We ran r2SCAN+rVV10 on ZnLa2BaS5 in I4/mcm and found that its magnetic moment is 0.0 μB per atom.

When CrCuSrS3 in Cmcm is calculated with r²SCAN, the density is 4.43 g/cm³, the energy above competing phases is 48 meV/atom and the cohesive energy is 4.30 eV/atom.

We ran r²SCAN on elpasolite LaNaCs2Cl6 in Fm-3m and found that its volume is 33 Å³ per atom.

We ran HSE06 on BiCsO3 in R-3 and found that its theoretical band gap is 2.4 eV.